At the r²SCAN level, Mg2Zn7 in R-3m, no. 166 shows a Zn 3d PDOS per atom integrated over occupied states of 10 and an occupied Zn 3d band center relative to the Fermi level of -8.08 eV.
According to r2SCAN+rVV10, Gd3SiI3 in I4132, no. 214 has an I 5p PDOS per atom integrated over occupied states of 5.2 and an occupied I 5p band center relative to the Fermi level of -5.01 eV.
At the r²SCAN level, α-LiUO2(AsO4) in P-1, no. 2 shows a U 6d PDOS per atom integrated over occupied states of 1.7, a normalized first moment of the occupied U 6d projected density of states about the VBM of -3.06 eV, a U 5f PDOS per atom integrated over occupied states of 2.6, a normalized first moment of the occupied U 5f projected density of states about the VBM of -1.48 eV, an As 4s PDOS per atom integrated over occupied states of 0.6 and a normalized first moment of the occupied As 4s projected density of states about the VBM of -8.02 eV.
At the r2SCAN+rVV10 level, Y6PtSb2 in P-62m, no. 189 shows a Sb 5p PDOS per atom integrated over occupied states of 3.8 and an occupied Sb 5p band center relative to the Fermi level of -3.21 eV.